First-principles data

At the r²SCAN level, a substitutional Tc impurity at the Hf site in baddeleyite-type hafnia (total magnetic moment 3 μB for q = 0 and 2 μB for q = -1) shows a mass-weighted structural difference ΔQ = (Σ m_i ΔR_i²)^½ between charge states 0 and -1 of 1.42 amu^½ Å and a maximum displacement of any atom between the q = 0 and q = -1 geometries of 0.13 Å.
According to ωB97M-V/SMD//B3LYP-D4, In(OH)2(H2O)–OIn(OH)2(H2O) in aqueous solution (before any attack on the bond shown by the dash, its lowest tautomer has a proton moved) has a Wiberg bond index of the In–O bond to the leaving group of 0.38, an intrinsic atomic orbital (IAO) charge on the In center of 1.66 e, an IAO atomic charge on the departing O atom of -0.91 e, an energy of the highest occupied molecular orbital of -10.600 eV and an energy of the lowest unoccupied molecular orbital (which may be diffuse) of -0.136 eV.
At the r2SCAN+rVV10 level, a shorted capacitor of wurtzite Al0.75Sc0.25N (0001) between Cr(111) electrodes (8 cation planes thick, ordered alloy with zigzag chains of the rarer cation, bcc Cr strained to fit the film, abrupt single-domain model, at the interface that the polarization points away from) (remark: not checked against measurements; the electrode is strained by up to 7.1%; an electrode reconstructed) shows a number of contacts per unit area between film Sc and electrode Cr atoms of 11.1 per nm², a shortest Sc(film)–Cr(electrode) distance of 2.73 Å and a mean contact distance d(Sc_film–Cr_electrode) of 3.25 Å.
At the transition-state theory on rev-vdW-DF2//r2SCAN+rVV10 level, bis(tert-butylimido)bis(dimethylamido)molybdenum adsorbed on a full inhibitor layer of ethanol (bound by EtOH + OH* → C2H5O* + H2O; 5.4 per nm²), less one molecule per cell, on a-Al2O3 with an OH site density of 7.2 sites/nm² (in-plane cell area 1.11 nm², pressure of the gas 10 Pa) (remark: not checked against measurements; crowded by its periodic images; one patch of a glass that a learned potential made; the slab has a lower form; with estimated vibrations) shows a log10 of the equilibrium fractional coverage by the intact molecule at 250 °C, ignoring reactions of -8.1.
According to HISS + transition-state theory with a kT/h prefactor, an O vacancy near the interface of the (001) face of monoclinic HfO2 on amorphous SiO2 (2.2 Å into the amorphous SiO2 from interface 1, total charge 0, reaction: among the atoms of Si-Si + HF, a step that breaks Hf-F, O-Si, Si-F, Si-O and Si-H and forms Si-H and Si-F) (remark: one path at one site in one model; a more direct path may be much lower; not checked against measurements) has a base-10 logarithm of the zero-point-corrected forward rate in s⁻¹ at 125 °C of -18.9, a base-10 logarithm of the zero-point-corrected forward rate in s⁻¹ at 400 °C of -5.7, a log10 k_r (s⁻¹, ZPE-corrected, T = 125 °C) of 7.5 and a log10 k_r (s⁻¹, ZPE-corrected, T = 400 °C) of 10.0.
At the r2SCAN + Boltzmann transport with a constant relaxation time level, B2 Ir2 Sr1 (space group Fddd, orthorhombic) (crystal structure from r²SCAN, cell edges a, b, c in order of increasing length) (remark: this method missed its lab check on Hall coefficients for a constant mean free path; the mean Hall coefficient's sign depends on the scattering that is assumed; so anisotropic that a polycrystal's value can lie far from the mean) shows an ordinary low-field Hall coefficient R_H for B ∥ a at 295 K (negative for electrons) of 14.8 ×10⁻¹⁰ m³/C, an initial slope dρ_H/dB of the ordinary Hall resistivity for B ∥ b at 295 K (negative if electron-like) of -0.918 ×10⁻¹⁰ m³/C, a low-field ordinary Hall coefficient R_H at 295 K for B ∥ c of -15.6 ×10⁻¹⁰ m³/C and an ordinary ⟨R_H⟩ (295 K, B → 0, orientation average) of -0.580 ×10⁻¹⁰ m³/C.
At the LDA on r2SCAN+rVV10 geometries level, a wurtzite Al0.67Sc0.33N(0001) capacitor with short-circuited Pt(111) electrodes (8 cation planes thick, ordered alloy with zigzag chains of the rarer cation, fcc Pt strained to fit the film, abrupt single-domain model, with 1/3 N removed and 1/3 O added for each outermost cation at its top interface, polarized away from the top interface) (remark: not checked against measurements; includes any change in the interface's reconstruction) shows an energy change from the stoichiometric interface (relative to N2 and O2 at 0 K, uncorrected) of -3.48 eV per N replaced.
According to r2SCAN+rVV10, the reaction Si3H8(g) + H* → Si2H5* + SiH4(g) (exchange with a surface group; the molecule's Si atom gives one of its own H atoms to the leaving group, and takes the surface's) at a surface Ge atom next to Ge on (2×1) phase of H-covered Si(001) (A = 2.36 nm² per surface cell) (remark: not checked against measurements) has an activation barrier from the adsorbed state of 1.80 eV, a transition-state energy relative to the separated reactants of 1.37 eV, a reverse barrier height with respect to the products in their adsorbed state of 2.08 eV and an overall energy barrier including desorption (largest rise from any state to a later one) of 1.80 eV.